## an adatom of C on free-standing monolayer 2H-WSe2
r2SCAN+rVV10 results
remark: the same atoms are lower as another defect; not checked against measurements
formation energy when neutral (from graphite): 6.14 eV

## intralayer interstitial Ti in free-standing monolayer MoSe2 (2H phase)
r2SCAN+rVV10 results
remark: the same atoms are lower as another defect; not checked against measurements
E_f^0 referenced to hcp titanium: 2.40 eV

## tantalum atom replacing hafnium in a free-standing 1T-HfSe2 monolayer
HSE06 results
remark: a lower bound, as the guest's own compounds aren't counted; not checked against measurements
energy of formation when neutral, hafnium-rich, taking tantalum from its bcc crystal: 2.36 eV
energy of formation when neutral, selenium-rich, taking tantalum from its bcc crystal: -2.29 eV

## isolated iodine adatom on an unsupported 2H-MoS2 monolayer
r2SCAN+rVV10 results
remark: not checked against measurements
E^f[X^0] with μ_I fixed at bulk elemental I: 0.88 eV